Calculated properties

Q: What does r²SCAN give for orthorhombic YMnFe in Imma, orthorhombic?
A: The cell volume per atom is 18 Å³ per atom.

Task: estimate the r²SCAN result for Hf3NiIr2ZnGa2 in Amm2.
Answer: absorptive part of the interband relative permittivity at 0.5 eV 58, absorptive part of the interband relative permittivity at 0.75 eV 41, absorptive part of the interband relative permittivity at 1 eV 28, absorptive part of the interband relative permittivity at 1.25 eV 19, absorptive part of the interband relative permittivity at 1.5 eV 30 and absorptive part of the interband relative permittivity at 2 eV 22

Q: What does r2SCAN+rVV10 give for orthorhombic C8H2Cl2N2O2 in Pnma, orthorhombic?
A: The N 2p orbital occupancy per atom is 3.5, the mean energy of the filled nitrogen 2p states measured from the valence band edge is -3.95 eV, the Cl 3p orbital occupancy per atom is 5.0 and the mean energy of the filled chlorine 3p states measured from the valence band edge is -3.67 eV.

Task: estimate the r²SCAN result for LaPd6Au in P4/mmm (remark: metallic, and in good metals electrons carry most of the heat).
Answer: Pugh's ratio B/G 3.87, longitudinal speed of sound 3.98 km/s, shear sound velocity 1.74 km/s, average elastic wave velocity vm 1.97 km/s, Debye temperature (ΘD) 228 K and theoretical minimum κL 0.63 W/mK